crystal  system  functional  remark  result
In-Ga-Zn oxide (amorphous, 1:1:2 metal atomic ratio)  O atom (neighbours Zn at 1.88 Å (which has 4 O), Zn at 1.88 Å (4 O), Zn at 1.94 Å (4 O); 3.63 Å from the defect) at an O vacancy with one H 4.8 Å away (charge -1; as H on metal; the missing O was bonded to 1 In and 2 Zn; the metals nearest to the vacant site are In at 1.4 Å, Zn at 2.0 Å, Zn at 2.5 Å, Zn at 3.1 Å and Zn at 3.3 Å)  r2SCAN meta-GGA  such values missed their lab check; a learned potential made the glass; metals trap two of the electrons, and in HSE06 such forms are almost never as stable as charge +1  nuclear quadrupole coupling constant C_Q of ¹⁷O 4.77 MHz; quadrupolar asymmetry parameter η<sub>Q</sub> 0.57
Ir(hfac)(CO)<sub>2</sub>* → Ir(hfac)(CO)* + CO* on Ir(111) at 7.4 Si per nm² precoverage  1.61 nm² cell, hfac: hexafluoroacetylacetonate  harmonic transition-state theory on optB88-vdW//rev-vdW-DF2  the same calculation in rev-vdW-DF2 missed its lab check on clean surfaces' barriers; the barrier may be too high, as the path starts above the reactants' lowest state; may be too fast, as any rise to the separated fragments isn't counted  log10 of the reactive sticking coefficient at 300 °C 0.0
CdTe (cadmium telluride)  F substituting for Te, in its lowest form at each charge  HSE06 hybrid DFT  not checked against measurements  relaxation volume in charge state +1 with the Fermi level at the valence band maximum 6.6 Å3; V<sub>rel</sub> (q = +1, E<sub>F</sub> = CBM) 20.4 Å3; biaxial strain coefficient of the defect formation energy ((001) plane, tensile positive), lowest value over all orientations, charge state +1, Fermi energy at the valence-band edge -24 meV/%; upper bound over defect orientations of the formation energy change per unit tensile biaxial strain in the (001) plane, charge +1, Fermi level at VBM 14 meV/%; minimum ∂E<sub>form</sub>/∂ε over orientations, uniaxial tension along [110] with lateral relaxation, charge state +1, Fermi level at E<sub>v</sub> -19 meV/%; max. dE_f/dε over orientations (uniaxial stress ∥ [110], tensile ε > 0, q = +1, E<sub>F</sub> = E<sub>VBM</sub>) 33 meV/%
amorphous indium-zinc oxide (5:1 In:Zn)  In atom (bonded to 6 O at 2.09 to 2.43 Å), defect-free, quenched sample 4  HSE06 on r2SCAN geometries  such values missed their lab check, which had only other elements; a learned potential made the glass  ¹¹⁵In quadrupole coupling C_Q (eQV_zz/h) 103 MHz